Compound	Case	Method	Minimum Ru-Cu distance [Å]	Bader charge on the ruthenium solute [e]	Dilation normal to the GB plane relative to the clean GB [Å]
Ru at the Σ5 (310)[001] symmetric tilt grain boundary in fcc Cu	substituting for Cu, 1.24 solute atoms per nm²	DFT-r2SCAN	2.62	-0.04	0.01